Calculated properties

| formula | space group | case | experiment | theory | work function [eV] |
|---|---|---|---|---|---|
| hexagonal MoN(11-20) surface | #194 | 7.2 Å film | MoN (phase not stated): work function 5.33 eV (capacitor top electrode material) | PBE | 4.23 |
| orthorhombic NiPdSi2(010) surface | #26 | 17.5 Å film | - | PBE | 4.29 |
| orthorhombic ZrTe5 | #63 | two-dimensional (2D) nanosheet, 1 layer | - | vdW-DF-cx | 4.51 |
| Ni3Sn4 | C2/m | (001) surface, 15.0 Å film | - | PBEsol | 4.38 |